According to GGA-PBEsol, AgNa<sub>3</sub>O<sub>3</sub> (P4<sub>2</sub>/mnm) (with the lattice vectors of Na<sub>3</sub>CuO<sub>3</sub>) has a ⟨d<sub>NN</sub>⟩ of 2.085 Å and a ⟨d<sub>NN</sub>⟩ (Ag site, 4-fold coordination) of 1.996 Å.

At the GGA-PBEsol level, Cu3PS4 (Pmn21) (+2.25% shear strain between [100] and [001]) shows a ⟨d<sub>NN</sub>⟩ of 2.151 Å, a d<sub>min</sub>(Cu–first shell) of 2.239 Å and a longest Cu bond length in the first coordination shell of 2.295 Å.

According to GGA-PBE, C40 VSi<sub>2</sub> (-4.5% strain along the [11-20] axis, no transverse cell relaxation) has a ⟨d<sub>NN</sub>⟩ of 2.472 Å, a d<sub>min</sub>(V–first shell) of 2.486 Å and a longest V bond length in the first coordination shell of 2.674 Å.

At the LDA level, TiPbO<sub>4</sub> (Cmmm) (under biaxial strain of +2.4% in the (001) plane, other dimensions fixed) shows a ⟨d<sub>NN</sub>⟩ of 2.011 Å, a d<sub>min</sub>(Ti–first shell) of 1.983 Å and a longest Ti bond length in the first coordination shell of 1.986 Å.

According to GGA-PBEsol, a 2D form of ZrPtS<sub>4</sub> has a ⟨d<sub>NN</sub>⟩ of 2.438 Å, an out-of-plane distance between the outermost atoms of 3.231 Å, a lattice parameter a of 3.583 Å, a lattice parameter b of 11.80 Å and a ⟨d<sub>NN</sub>⟩ (Pt site, 6-fold coordination) of 2.394 Å.

At the LDA level, a sheet of FePTe3 (+1% uniaxial strain in its plane, at right angles to a shortest lattice vector) shows a ⟨d<sub>NN</sub>⟩ of 2.438 Å, an out-of-plane distance between the outermost atoms of 2.941 Å, a d<sub>min</sub>(P–first shell) of 2.148 Å, a longest P bond length in the first coordination shell of 2.148 Å and a transverse in-plane strain ε<sub>trans</sub> of -0.342 %.

At the GGA-PBEsol level, BaPbTi2O6 (Pmm2) (+2% uniaxial strain along [001], other dimensions held) shows a ⟨d<sub>NN</sub>⟩ of 2.032 Å, a d<sub>min</sub>(Pb–first shell) of 2.495 Å and a longest Pb bond length in the first coordination shell of 2.818 Å.

According to rev-vdW-DF2, ordered HfSi<sub>1.5</sub>Ge<sub>0.5</sub>C<sub>2</sub> (R3m) (under biaxial strain of +3% in the (0001) plane, other dimensions fixed) has a ⟨d<sub>NN</sub>⟩ of 2.035 Å, a d<sub>min</sub>(Hf–first shell) of 2.085 Å and a longest Hf bond length in the first coordination shell of 2.269 Å.

At the GGA-PBEsol level, Al<sub>2</sub>Cu<sub>3</sub>Ni<sub>2</sub> (R3m) (under biaxial strain of -3% in the (0001) plane, other dimensions fixed) shows a ⟨d<sub>NN</sub>⟩ of 2.439 Å, a d<sub>min</sub>(Al–first shell) of 2.406 Å and a longest Al bond length in the first coordination shell of 2.549 Å.

According to GGA-PBEsol, cubic diamond (C) (+1.8% shear deformation between [110] and [001]) has a ⟨d<sub>NN</sub>⟩ of 1.528 Å, a d<sub>min</sub>(C–first shell) of 1.528 Å and a longest C bond length in the first coordination shell of 1.550 Å.

At the GGA-PBE level, a 2D form of ordered AlSe<sub>0.5</sub>S<sub>0.5</sub> (biaxially strained in plane by -1%) shows a ⟨d<sub>NN</sub>⟩ of 2.389 Å, an out-of-plane distance between the outermost atoms of 4.859 Å, a d<sub>min</sub>(Al–first shell) of 2.344 Å and a longest Al bond length in the first coordination shell of 2.593 Å.

At the GGA-PBEsol level, PbGe3 (Cm) (on the lattice of SnGe3) shows a ⟨d<sub>NN</sub>⟩ of 2.499 Å and a ⟨d<sub>NN</sub>⟩ (Pb site, 4-fold coordination) of 2.765 Å.

According to r²SCAN, a 2D form of Ga<sub>6</sub>Se<sub>5</sub>S has a ⟨d<sub>NN</sub>⟩ of 2.425 Å, an out-of-plane distance between the outermost atoms of 4.796 Å, a lattice parameter a of 3.741 Å, a lattice parameter b of 19.42 Å and a ⟨d<sub>NN</sub>⟩ (Ga site, 4-fold coordination) of 2.441 Å.

According to GGA-PBEsol, a 2D form of WSeTe (biaxially strained in plane by +2%) has a ⟨d<sub>NN</sub>⟩ of 2.606 Å, an out-of-plane distance between the outermost atoms of 3.440 Å, a d<sub>min</sub>(W–first shell) of 2.553 Å and a longest W bond length in the first coordination shell of 2.713 Å.

According to r²SCAN, Al<sub>5</sub>Ta<sub>3</sub> (Pmmm) (+4.5% shear deformation between [010] and [001]) has a ⟨d<sub>NN</sub>⟩ of 2.750 Å, a d<sub>min</sub>(Al–first shell) of 2.721 Å and a longest Al bond length in the first coordination shell of 3.061 Å.

According to LDA, ordered PbHf<sub>0.5</sub>Ti<sub>0.5</sub>O<sub>3</sub> (P4mm) (under biaxial strain of +3% in the (001) plane, other dimensions fixed) has a ⟨d<sub>NN</sub>⟩ of 2.055 Å, a d<sub>min</sub>(O–first shell) of 1.752 Å and a longest O bond length in the first coordination shell of 2.158 Å.